{"formula": "Ge2TeS3", "sg": "C2", "xc": "HSE06", "remark": "doubtful", "directionally averaged hole effective mass (harmonic mean) [m0]": 1.521}